Computed values

formula; case; method; remark; result
AsH3 on the Si(100)-(2×1):F surface, one F on every dimer atom; not dissociated, surface concentration 0.85E14 cm-2; HSE06-D3//r2SCAN+rVV10; not checked against measurements; adsorption energy (negative if bound) -0.34 eV
O/Ge(100)-(2×1) (atomic adsorption, each dimer precovered with one SH and one H, all SH on one side of the row); coverage of 0.78 nm⁻²; HSE06-D3//r2SCAN+rVV10; "not checked against measurements; a bond of the surface opens"; "adsorption energy (negative if bound) -5.20 eV; adsorption energy (against half a free O2 molecule) -2.49 eV"
HF adsorbed on hydroxylated MgO(111), with 13.1 bridging OH per nm²; not dissociated, surface concentration 1.09E14 cm-2; rev-vdW-DF2//r2SCAN+rVV10; "not checked against measurements; at best metastable, as a reacted form is lower in r2SCAN+rVV10"; adsorption energy (negative if bound) -0.83 eV
SiH3(NMe2) adsorbed on amorphous InGaZnO4 with 6.9 OH per nm²; not dissociated, surface concentration 0.86E14 cm-2; r2SCAN+rVV10; "not checked against measurements; partly dissociated, with a bond stretched by over 18%; one small patch, and a learned potential made the glass; the surface is metastable, as it has a lower form"; adsorption energy (negative if bound) -1.33 eV
acetone adsorbed on amorphous SiO2 with 4.1 Si-CH3 per nm²; not dissociated, surface concentration 0.69E14 cm-2; r2SCAN+rVV10; "not checked against measurements; one small patch, and a learned potential made the glass; at best metastable, as a reacted form is lower in r2SCAN+rVV10"; adsorption energy (negative if bound) -0.51 eV
H2O adsorbed on Pt(111), with a quarter layer of O in fcc hollows (2×2); coverage 0.94 per nm², intact; rev-vdW-DF2; not checked against measurements; adsorption energy (negative if bound) -0.48 eV
Al(C2H5)2Br surface species on an Al3Ta(110) slab with aluminum termination; -; r2SCAN+rVV10//rev-vdW-DF2; "the same calculation in rev-vdW-DF2 missed its lab check; some starts fell apart, so it may be short-lived"; "adsorption energy (negative if bound) -1.89 eV; formation energy (against Al(s), HBr(g), CH4(g) and H2(g)) 0.11 eV"
atomic Cl adsorbed on Mo/Si-terminated tetragonal MoSi2(110); -; r2SCAN+rVV10//rev-vdW-DF2; the same calculation in rev-vdW-DF2 missed its lab check; "adsorption energy (negative if bound) -3.75 eV; formation energy (against HCl(g) and H2(g)) -1.48 eV"
XeF2 adsorption complex on an isolated two-dimensional WSe2 single layer; not dissociated, surface concentration 0.66E14 cm-2; rev-vdW-DF2//r2SCAN+rVV10; not checked against measurements; adsorption energy (negative if bound) -0.23 eV
Hf(NEtMe)4 adsorbed on fluorinated α-Al2O3(0001), with 15.3 bridging F per nm²; not dissociated, surface concentration 0.73E14 cm-2; r2SCAN+rVV10; not checked against measurements; adsorption energy (negative if bound) -0.73 eV
octafluorocyclobutane adsorbed on bare β-Ga2O3(010); not dissociated, surface concentration 0.73E14 cm-2; HSE06-D3//r2SCAN+rVV10; "not checked against measurements; the surface is metastable, as it has a lower form"; adsorption energy (negative if bound) -0.45 eV
RuCp2/Ta(110) (clean surface); not dissociated, surface concentration 0.81E14 cm-2; vdW-DF2; "the same calculation in r2SCAN+rVV10 missed its lab check; partly dissociated, with a bond stretched by over 18%"; adsorption energy (negative if bound) -1.28 eV
HCl on Co/Si-terminated CoSi(100) with 8.5 preadsorbed Cl atoms/nm²; 1.17 nm² surface supercell; rev-vdW-DF2; "this method missed its lab check on clean surfaces; the surface itself rearranges"; adsorption energy (negative if bound) -0.22 eV
ZnEt2 adsorbed on bare anatase TiO2(101); not dissociated, surface concentration 0.52E14 cm-2; ωB97M-V//r2SCAN+rVV10; not checked against measurements; adsorption energy (negative if bound) -0.93 eV
N2 on clean GaN(10-10); not dissociated, surface concentration 1.01E14 cm-2; rev-vdW-DF2//r2SCAN+rVV10; not checked against measurements; adsorption energy (negative if bound) -0.20 eV
Cl2 on O-terminated TiN(111), with 1 ML O in the next-layer N sites and 1/3 of the O atoms capped by H; not dissociated, surface concentration 1.08E14 cm-2; rev-vdW-DF2; "not checked against measurements; an idealized termination; at best metastable, as a reacted form is lower in r2SCAN+rVV10"; adsorption energy (negative if bound) -0.46 eV
SiMe2Cl2 adsorbed on amorphous HfO2 with 6.7 OH per nm²; not dissociated, surface concentration 0.84E14 cm-2; HSE06-D3//r2SCAN+rVV10; "not checked against measurements; one small patch, and a learned potential made the glass; at best metastable, as a reacted form is lower in r2SCAN+rVV10; a bond of the surface opens"; adsorption energy (negative if bound) -1.12 eV
H2 on Si-terminated CoSi2(111) with 13.5 preadsorbed Si atoms per nm²; 1.12 nm² surface supercell; r2SCAN+rVV10//rev-vdW-DF2; the same calculation in rev-vdW-DF2 missed its lab check on clean surfaces; "adsorption energy (negative if bound) -0.07 eV; change in adsorption energy from the clean surface (positive if weaker) -0.02 eV"
WO2/W(110) adsorption system; -; optB88-vdW//rev-vdW-DF2; the same calculation in rev-vdW-DF2 missed its lab check; "adsorption energy (negative if bound) -6.38 eV; formation energy (against W(s), H2O(g) and H2(g)) -2.37 eV"
SiCl2 adsorbed on Sc/Si-terminated ScSi(010) (axes c < a < b); -; RPBE//rev-vdW-DF2; the same calculation in rev-vdW-DF2 missed its lab check; "adsorption energy (negative if bound) -2.38 eV; formation energy (against HCl(g), SiH4(g) and H2(g)) -2.46 eV"
OH adsorbed on bare β-Si3N4(0001); coverage 0.67 per nm², intact; r2SCAN+rVV10; "not checked against measurements; the surface is metastable, as it has a lower form"; adsorption energy (negative if bound) -4.47 eV
Mo((CH3)3CN)2(N(CH3)2)2 adsorbed on Mo(110) precovered with 2.3 (CH3)3CN per nm²; 1.75 nm² cell; rev-vdW-DF2; this method missed its lab check on clean surfaces; "adsorption energy (negative if bound) -1.62 eV; change in adsorption energy from the clean surface (positive if weaker) 3.06 eV"
HN(CH3)2/Ru(10-11) adsorption system; -; optB88-vdW//rev-vdW-DF2; the same calculation in rev-vdW-DF2 missed its lab check; "adsorption energy (negative if bound) -1.54 eV; formation energy (against CH4(g), NH3(g) and H2(g)) 0.34 eV"
WOCl4 on tetragonal WSi2(112) with Si termination; -; rev-vdW-DF2; "this method missed its lab check; some starts fell apart, so it may be short-lived"; "adsorption energy (negative if bound) -2.32 eV; formation energy (against W(s), HCl(g), H2O(g) and H2(g)) -3.65 eV"